Calculated properties

Task: estimate the DFT (PBE) result for TaMoIn6 [P4/mmm] (+1.5% biaxial strain parallel to (100), zero out-of-plane strain).
Answer: mean nearest-neighbour (NN) spacing 3.012 Å, minimum distance from Ta to its nearest neighbors 3.012 Å and maximum first-shell Ta–neighbour separation r_max 3.238 Å

Q: What does DFT (PBEsol) give for In4SeS3 [Pm] (strained +1.2% in shear between [001] and [010])?
A: The mean nearest-neighbour (NN) spacing is 2.539 Å, the minimum distance from In to its nearest neighbors is 2.511 Å and the maximum first-shell In–neighbour separation r_max is 2.780 Å.

Task: estimate the DFT (PBE) result for PdCuSnBi [Pmm2] (lattice parameters set to AuCuSnBi values).
Answer: mean nearest-neighbour (NN) spacing 2.766 Å and ⟨dNN⟩ (Pd site, 8-fold coordination) 2.853 Å

Task: estimate the DFT (PBEsol) result for a two-dimensional crystal of BiSbTe3.
Answer: mean nearest-neighbour (NN) spacing 3.033 Å, thickness excluding van der Waals radii 7.422 Å, unit-cell edge length a 4.282 Å and average first-shell bond length around the Te site 3.093 Å